compound & symmetry & system & functional & remark & result \\
\hline
TiN(001)/a-HfO$_2$/TiN(001) MIM structure with 5.2 added oxygen atoms per nm² & - & Hf atom (bonded to 6 O at 1.96 to 2.54 Å; 2.6 Å from the defect's centre; 5.5 Å into the amorphous HfO2 from the electrode's outer plane) at an O vacancy (4.2 Å into the amorphous HfO2 from the electrode's outer plane) in a stack & PBEsol ΔSCF on r2SCAN geometries & atoms' shifts narrowly missed their lab check; one small model of the interface; the stack has a lower, rebuilt form; includes a wider rearrangement of the stack; atoms move off their sites; the defect has rebonded away from its first site; the frozen core made Hf's shifts 21% too large in test molecules & core-level Hf 4f binding-energy shift (relative to the same atom without the defect) 0.29 eV; initial-state part of the Hf 4f shift (relative to the same atom without the defect) 0.44 eV; final-state (screening) part of the Hf 4f shift (relative to the same atom without the defect) -0.15 eV \\
monoclinic HfO2 & P21/c & interstitial C, charge +2, atom: Hf with 7 O at 2.02 to 2.25 Å and 1 C at 2.62 Å, 2.6 Å from the defect & r2SCAN ΔSCF & such values missed their lab check, which had only other elements; the frozen core may make Hf's shifts 10 to 20% too large & core-level Hf 4f binding-energy shift (relative to the perfect crystal) 0.80 eV; initial-state part of the Hf 4f shift (relative to the perfect crystal) 0.81 eV; final-state (screening) part of the Hf 4f shift (relative to the perfect crystal) -0.01 eV \\